DFT results

[r²SCAN] V at the coincidence heterointerface of Cu(111) on Si-terminated 3C-SiC(111), lowest-energy site, one solute atom per 0.72 nm², 13:9 surface unit cell match, twist angle 13.9°, SiC strain -1.4% and -1.4% (remark: an idealized interface, with no sites tried inside the SiC): shortest V-C distance from the solute = 2.41 Å, shortest V-Cu distance from the solute = 2.53 Å, shortest V-Si distance from the solute = 2.56 Å, Bader charge of the V solute = 1.04 e, Hirshfeld magnetic moment of the V solute = 1.81 μB, Voronoi volume of the V solute = 12.6 Å³